{"formula": "SnTe2", "sg": "P63mc", "xc": "r²SCAN+rVV10", "compression modulus [GPa]": 33}
{"formula": "trigonal BaTaAsO6", "sg": "P312", "xc": "DFT (r2SCAN)", "compression modulus [GPa]": 106}
{"formula": "monoclinic BiPd2F8", "sg": "C2/m", "xc": "r²SCAN+rVV10", "compression modulus [GPa]": 48}
{"formula": "orthorhombic AlNbO4", "sg": "Pbcn", "xc": "DFT (r2SCAN)", "compression modulus [GPa]": 249}
{"formula": "(NH4)2SnCl6", "sg": "Fm-3m", "xc": "r²SCAN+rVV10", "compression modulus [GPa]": 22, "measured": "bulk modulus 13.6 GPa (single crystal, 292 K, from single-crystal elastic constants)"}
{"formula": "cubic ThAl2", "sg": "Fd-3m", "xc": "DFT (r2SCAN)", "compression modulus [GPa]": 86}
{"formula": "tetragonal Hf2Ni3Zn", "sg": "P4mm", "xc": "DFT (r2SCAN)", "compression modulus [GPa]": 158}
{"formula": "MgPd9Bi2", "sg": "P4/mmm", "xc": "DFT (r2SCAN)", "compression modulus [GPa]": 144}
{"formula": "La2AuZnGe2", "sg": "Pmm2", "xc": "DFT (r2SCAN)", "compression modulus [GPa]": 82}
{"formula": "MgTa5C6", "sg": "C2/m", "xc": "DFT (r2SCAN)", "compression modulus [GPa]": 300}
{"formula": "monoclinic V(BF4)2", "sg": "C2/m", "xc": "r²SCAN+U+rVV10", "compression modulus [GPa]": 22}
{"formula": "orthorhombic Pd5Pt6Zn", "sg": "Immm", "xc": "DFT (r2SCAN)", "compression modulus [GPa]": 223}